Within ωB97X-D3(BJ), the homogeneous gas-phase protolytic reaction between GeCl3F and HF producing GeCl2F2 and HCl is found to have a Ge-F distance (new bond in the first product) of 1.71 Å, a Ge-F Mayer bond order (new bond in the first product) of 1.04, a Hirshfeld charge on the Ge in the first product of 0.58 e, a H-Cl distance (new bond in the second product) of 1.28 Å and a H-Cl Mayer bond order (new bond in the second product) of 0.99. gaseous GeF(hmds)⁻ (doublet, anion of: (bis(trimethylsilyl)amido)fluorogermanium) was studied in ωB97X-D3(BJ), where its Ge-F distance equals 1.863 Å, its Ge-N distance equals 1.983 Å and its F-Ge-N angle equals 94 degrees.